Computed values

r²SCAN predicts that Pb2Y2O7 (Fd-3m) has a bulk modulus B_0 of 158 GPa.

r²SCAN predicts that Ba2Ni3N2 (Aea2) has a bulk modulus B_0 of 80 GPa.